First-principles data

Formula; Symmetry; Theory; Result
SnZr₂Mg; No. 139; r2SCAN meta-GGA; "colour parameter L* 75; a* (CIELAB colour) 0.00; b* 2; C* 2"
PdAgCs₂Br₅; No. 123; r2SCAN+SOC; "valence-band spin splitting Δv 0.00 meV; coefficient α of the SOC-induced valence-band spin splitting 0.00 eV Å; conduction-band spin splitting 0.00 meV; SOC-induced spin-splitting parameter α (conduction band) 0.00 eV Å"
Cu₂Nd₄O₇; No. 12; r2SCAN meta-GGA; "Cu–O nearest-neighbor distance 1.81 Å; Nd–O nearest-neighbor distance 2.31 Å"
Sr5In2P6; Pbam; r2SCAN+rVV10; "DOS effective mass md* of the conduction band 0.75 m₀; effective conduction band density of states (300 K) 1.6e+19 per cm³; energy of the next conduction band above the lowest one 0.00 eV; hole effective mass mp* 0.67 m₀; m*_DOS,h 2.4 m₀; valence-band effective DOS at 300 K 9.1e+19 per cm³"